- CuLi2O2 [No. 12], Mg_{Li}, 1 out of 12: DFT (r2SCAN) M_tot per cell 5 Bohr magnetons, max. atomic spin moment m_s 0.582 Bohr magnetons
- OsLi4H6 [No. 167], Rh_{Os}, 1 out of 4: DFT (PBEsol) (remark: doubtful) M_tot per cell 0.407 Bohr magnetons, max. atomic spin moment m_s 0.093 Bohr magnetons